According to HSE06, the (010) facet of ordered Mg₀.₅Zn₀.₅S [#26] (slab thickness = 13.5 Å) has a theoretical energy gap of 3.83 eV.

According to r2SCAN, the (11-20) facet of MoRu₄Co [#187] (slab thickness = 5.4 Å) has a magnetization M of 0.63 μB per atom.

According to r2SCAN+rVV10, Ti₆CoGa₂ [#189] has an E_f of -0.39 eV atom⁻¹.

According to r2SCAN, Si substituting for As in Sc4AsS2 [P21/m] (1 in 4) has a substitution energy of 1.23 eV.